At the r²SCAN level, the technetium rhodium silicide TcRhSi2 [Fm-3m] shows a D_calc of 8.44 g/cm³, an energy above the lowest-energy combination of other phases of 73 meV per atom, a cohesive energy (E_coh) of 5.87 eV per atom and a N(EF) of 0.13 per eV per atom.

At the r²SCAN level, SnSb2Te [R-3m] shows a D_calc of 6.64 g/cm³, a cohesive energy (E_coh) of 2.68 eV per atom and a N(EF) of 0.174 per eV per atom.

According to r2SCAN+rVV10, the cesium mercury scandium selenide CsHgScSe3 [P21/m] has a D_calc of 5.71 g/cm³, an energy above the lowest-energy combination of other phases of 53 meV per atom and a cohesive energy (E_coh) of 3.60 eV per atom.

According to r²SCAN, intermetallic Fe2GaAl [I4/mmm] has a D_calc of 6.83 g/cm³, an energy above the lowest-energy combination of other phases of 59 meV per atom, a cohesive energy (E_coh) of 4.07 eV per atom and a N(EF) of 0.23 per eV per atom.

At the r²SCAN level, Mg2InSbO6 [R3] shows a D_calc of 5.65 g/cm³, an energy above the lowest-energy combination of other phases of -3 meV per atom and a cohesive energy (E_coh) of 4.79 eV per atom. When Mg2InSbO6 (rhombohedral Mg3TeO6 type, R-3) is measured, the density is 5.43 g/cm³ (X-ray density).

At the r²SCAN level, SrAlHF6 [C2] shows a D_calc of 3.73 g/cm³, an energy above the lowest-energy combination of other phases of 54 meV per atom and a cohesive energy (E_coh) of 4.92 eV per atom.

At the r2SCAN+rVV10 level, SnBrF [P21] shows a D_calc of 5.20 g/cm³, an energy above the lowest-energy combination of other phases of 8 meV per atom and a cohesive energy (E_coh) of 3.59 eV per atom.

According to r²SCAN, CsAsF4 [P21] has a D_calc of 3.76 g/cm³, an energy above the lowest-energy combination of other phases of -17 meV per atom and a cohesive energy (E_coh) of 3.76 eV per atom.

At the r2SCAN+rVV10 level, the thallium cadmium selenide Tl2CdSe2 [P-3m1] shows a D_calc of 8.03 g/cm³, a cohesive energy (E_coh) of 2.80 eV per atom and a N(EF) of 0.034 per eV per atom.

According to r²SCAN, PdSrAsP [Amm2] has a D_calc of 5.41 g/cm³, an energy above the lowest-energy combination of other phases of 3 meV per atom, a cohesive energy (E_coh) of 3.96 eV per atom and a N(EF) of 0.16 per eV per atom.

At the r2SCAN+rVV10 level, intermetallic Li2MgSn [F-43m] shows a D_calc of 3.39 g/cm³, an energy above the lowest-energy combination of other phases of -4 meV per atom, a cohesive energy (E_coh) of 2.53 eV per atom and a N(EF) of 0.03 per eV per atom.

At the r2SCAN+rVV10 level, Tl2Se4Cl [C2] shows a D_calc of 5.99 g/cm³, an energy above the lowest-energy combination of other phases of 51 meV per atom and a cohesive energy (E_coh) of 2.81 eV per atom.

At the r2SCAN+rVV10 level, NbO4Cl [Cc] shows a D_calc of 3.63 g/cm³, an energy above the lowest-energy combination of other phases of 219 meV per atom and a cohesive energy (E_coh) of 4.79 eV per atom.

At the r2SCAN+rVV10 level, the calcium cadmium germanide CaCd2Ge2 [I4/mmm] shows a D_calc of 6.05 g/cm³, a cohesive energy (E_coh) of 2.89 eV per atom and a N(EF) of 0.374 per eV per atom.

At the r²SCAN level, KNaAu2H6 [P4/nmm] shows a D_calc of 5.94 g/cm³, an energy above the lowest-energy combination of other phases of 32 meV per atom and a cohesive energy (E_coh) of 2.46 eV per atom.

At the r²SCAN level, TaNb2 [I4/mmm] shows a D_calc of 11.27 g/cm³, an energy above the lowest-energy combination of other phases of 4 meV per atom, a cohesive energy (E_coh) of 6.94 eV per atom and a N(EF) of 1.31 per eV per atom.